First-principles data

Task: estimate the r2SCAN meta-GGA result for the neutral point defect V_Ta in TaNbN2 (space group P-3m1) (36-atom cell, chemical potentials of the pure elements).
Answer: E_form 2.46 eV

Task: estimate the HSE06 hybrid DFT result for the neutral point defect V_Te in Hg4ZnSeTe4 (space group I-4) (30-atom cell, chemical potentials of the pure elements) (remark: doubtful: it includes the strain energy of another functional's geometry).
Answer: E_form 1.64 eV

Q: What does WC give for the neutral point defect Cu_i in LaSc3O6 (space group R3) (40-atom cell, chemical potentials of the pure elements) (remark: doubtful: it includes the strain energy of another functional's geometry)?
A: The E_form is 4.26 eV.

Q: What does HSE06+D3(BJ) give for a neutral S-on-Te antisite (site 2 of 2) in TeS (space group P212121) (32-atom cell, S-rich) (remark: doubtful: it includes the strain energy of another functional's geometry)?
A: The E_form is -0.12 eV.